Simulation summary

1. Q³ α-cristobalite SiO$_{2}$(101) surface (4.9 SiOH nm⁻²), band of the Si-O stretch of OH bonded to Si (mixed with the bend of OH bonded to Si; the lower in wavenumber of 2 such; 2 modes per cell) at the reacting site after the step O-H* + SiMe3(OEt) → O-SiMe2(OEt)* + CH4, cell area 1.6 nm²: GGA-PBEsol (remark: such values missed their lab check in r2SCAN+rVV10; the product may have lower forms) harmonic freq. (intensity-weighted avg.) 912 cm^-1
2. otherwise hydrogen-terminated Si(110) surface, band of the antisymmetric Si-H stretch of SiH3 bonded to Si (one mode per cell) at the reacting site after the step Si2H6(g) → SiH3* + SiH3* (at two bonded surface atoms (bare Si and bare Ge)), cell area 1.3 nm²: GGA-PBEsol (remark: the product may have lower forms) harmonic frequency ω 2133 cm^-1